Calculated properties

MgNbVIr3Sb3 (space group Cm) by r²SCAN => bulk modulus B_0 162 GPa
KPdTe (space group Pnma) by PBEsol => magnetic moment per atom 0.00 Bohr magnetons per atom
B2 Lu1 O6 V1 (space group R-3) by r²SCAN => density ρ 5.66 g cm⁻³, decomposition energy ΔE_d (compound minus competing phases) 17 meV atom⁻¹, cohesive energy E_c 6.81 eV per atom
As1 Cu3 (space group Pmmn), (100) facet by r²SCAN => surface energy per unit area 0.53 J m⁻²
Ga4 La3 O12 Y1 (space group R3c) by r²SCAN => formation enthalpy -2.95 eV per atom
Ca9 I8 O16 Si4 Sn3 (space group P1) by a learned potential, at 300 K with vibrations, on a structure that the potential relaxed and DFT didn't => volume at room temperature from a machine-learned potential including vibrational effects 21.55 A^3/atom
full-Heusler Fe2TiGe by PBEsol => G-modulus 139 GPa, elastic modulus 349 GPa
cubic Ca2Si by G0W0 from r2SCAN => G0W0 onset of fast impact ionisation for electrons 3.8 eV, computed G₀W₀ bandgap E_g entering the impact ionisation rates 1.27 eV, hole energy at the onset of rapid impact ionization from G₀W₀ 1.6 eV, hot-electron lifetime 15 eV above the conduction band edge (G0W0) 0.26 fs [experiment: Ca2Si (Pnma): band gap 0.9 eV (298 K, from conductivity slope or optical absorption edge, not stated which)]